crystal	symmetry	method	result
GaGeS$_3$	C2/m, #12	hybrid DFT (HSE06)	calculated least direct gap 2.58 eV; calculated band gap with spin-orbit coupling 2.19 eV
Hf$_2$Rh$_5$As	Pbam, #55	DFT (r2SCAN)	sunlight absorbed by an opaque piece 45 %; daylight through a 10 nm film 17 %; width of hyperbolic range 0.00 eV; mean interband ε2 from 800 to 2500 nm 35